DFT results

Task: estimate the ωB97X-D3(BJ) result for gaseous Ni(allyl)(hfac) (name: (allyl)(hexafluoroacetylacetonato)nickel).
Answer: Hirshfeld charge on the Ni atom 0.17 e, Hirshfeld charge on the allyl ligand 0.12 e and Hirshfeld charge on the hexafluoroacetylacetonato ligand -0.29 e